DFT results

elpasolite Cs$_{2}$NaErF$_{6}$, at a temperature of 300 K by r2SCAN meta-GGA => cubic forces at classical thermal displacements percent of harmonic 26, four phonon percent of heat carrying phonons scattering 14, tunnelling percent of conductivity 18